First-principles data

Within PET-OMAD-S (machine-learned potential), Hg3STe2 (P3m1) (on the lattice of Cd3STe2) is found to have a polycrystalline shear modulus in the Voigt-Reuss-Hill approximation of 10.20 GPa, a modulus of elasticity (Hill average) of 28.56 GPa, a C11 of 61.14 GPa, a C12 of 43.65 GPa, a C13 of 36.18 GPa and a C33 of 78.62 GPa.

Ge5C3 (P-43m) was studied in PET-OMat-S (machine-learned potential), where its polycrystalline shear modulus in the Voigt-Reuss-Hill approximation equals 88.90 GPa, its modulus of elasticity (Hill average) equals 215.6 GPa, its C11 equals 215.0 GPa, its C12 equals 80.11 GPa, its C44 equals 107.0 GPa and its isotropic Poisson ratio (VRH) equals 0.213.

Within PET-OMat-S (machine-learned potential), the lutetium copper cobalt phosphide LuCuCoP2 (I-4m2, no. 119) is found to have a polycrystalline shear modulus in the Voigt-Reuss-Hill approximation of 62.62 GPa, a modulus of elasticity (Hill average) of 163.9 GPa, a C11 of 237.1 GPa, a C12 of 70.55 GPa, a C13 of 114.9 GPa and a C33 of 214.0 GPa.

Hf2ZrCo4Ge2Si2 (Immm, no. 71) was studied in PET-OMat-S (machine-learned potential), where its polycrystalline shear modulus in the Voigt-Reuss-Hill approximation equals 99.63 GPa, its modulus of elasticity (Hill average) equals 250.3 GPa, its isotropic Poisson ratio (VRH) equals 0.256, its longitudinal sound speed in the polycrystalline material equals 5.717 km s⁻¹, its vt (polycrystal) equals 3.274 km s⁻¹ and its θD from the mean sound velocity equals 445.3 K.

the Nb-Ir-Ga-Bi compound Nb2Ir2GaBi (I-42d, no. 122) was studied in MACE-MPA-0 (machine-learned potential), where its polycrystalline shear modulus in the Voigt-Reuss-Hill approximation equals 57.30 GPa, its modulus of elasticity (Hill average) equals 152.2 GPa, its C11 equals 208.4 GPa, its C12 equals 119.2 GPa, its C13 equals 115.0 GPa and its C33 equals 214.8 GPa.

the V-W-Mn compound VWMn4 (P-3m1, no. 164) was studied in MACE-MPA-0 (machine-learned potential), where its polycrystalline shear modulus in the Voigt-Reuss-Hill approximation equals 87.04 GPa, its modulus of elasticity (Hill average) equals 230.5 GPa, its C11 equals 332.3 GPa, its C12 equals 159.2 GPa, its C13 equals 157.2 GPa and its C33 equals 351.9 GPa.

Within DFT-PBEsol, the magnesium aluminum tantalum oxide Mg2AlTaO6 (R3, no. 146) (keeping the Mg2ScTaO6 lattice) is found to have a polycrystalline shear modulus in the Voigt-Reuss-Hill approximation of 73.81 GPa, a modulus of elasticity (Hill average) of 184.8 GPa, a C11 of 259.6 GPa, a C12 of 82.58 GPa and a C13 of 48.65 GPa.

Within MACE-MPA-0 (machine-learned potential), the Nb-Co-Cu compound Nb3Co2Cu (P4/mmm, no. 123) is found to have a polycrystalline shear modulus in the Voigt-Reuss-Hill approximation of 44.91 GPa, a modulus of elasticity (Hill average) of 123.4 GPa, a C11 of 218.6 GPa, a C12 of 131.0 GPa, a C13 of 140.1 GPa and a C33 of 208.1 GPa.